Computed values

With DFT (r2SCAN), we obtain for Si on B's site in BN (space group F-43m) (charge +1) (remark: such values missed their lab check, which had only other elements) an initial-state B 1s core-level shift (CLS) in binding energy vs. pristine bulk, mean over 12 atoms 2.6 Å from the defect centre of 0.84 eV.